* m-zirconium oxide, Ca_Zr-C_O associate, charge -1, spin 1/2, on the O site with 3 Zr at a mean 2.09 Å, about C1 symmetry, nucleus: Zr with 7 O at 2.05 to 2.27 Å, 3.13 Å from the atom with the most spin: PBEsol on HSE06 geometries quadrupolar coupling constant of ⁹¹Zr -23.3 MHz, ∫(ρ↑ − ρ↓) dV over the atom's Voronoi cell 0.015 electrons
* HZO (HfZrO₄) in #7, La_Zr-Al_Hf associate, polar orthorhombic phase, Hf and Zr in alternate (001) planes, charge -1, spin 1/2, about C1 symmetry, nucleus: Zr with 7 O at 2.06 to 2.28 Å, 2.14 Å from the atom with the most spin: PBEsol on HSE06 geometries (remark: this charge is never the stable one) quadrupolar coupling constant of ⁹¹Zr 30.0 MHz, ∫(ρ↑ − ρ↓) dV over the atom's Voronoi cell -0.013 electrons